Calculated properties

Formula; Theory; Remark; Effective work function [eV]
crystalline Zr3ScC4 on amorphous HfO2, interfacial oxygen 7 nm⁻²; r2SCAN; "a learned potential made the glass; this method failed its lab check"; 4.073
crystalline Be on amorphous HfO2 with 2 O/nm² between them; r2SCAN; "a learned potential made the glass; this method failed its lab check"; 3.749
crystalline NiRh on amorphous Al2O3; r2SCAN; "a learned potential made the glass; this method failed its lab check"; 5.057
crystalline W3Nb on amorphous HfO2; r2SCAN; "a learned potential made the glass; this method failed its lab check"; 3.956